Simulation summary

Compound, Symmetry, System, Theory, Remark, Result
(1 0 0)-oriented monoclinic Ge5Si surface, P21, "11.8 Å film, hydrogen-capped", HSE12, -, calculated energy gap 1.7 eV
SrTcO3, C2/m, "(110) surface, 10.4 Å film", HISS, doubtful: it includes the strain energy of another functional's geometry, surface energy σ 0.9 J/m^2
tetragonal VDyO4, I41/amd, -, r2SCAN meta-GGA, -, enthalpy of formation -3.2 eV per atom
(3 1 1)-oriented fluorite-type Sn2Pt surface, Fm-3m, 7.8 Å film, r2SCAN meta-GGA, -, density of states N(E) averaged over approximately E_F ± 0.2 eV 0.375 states/eV per atom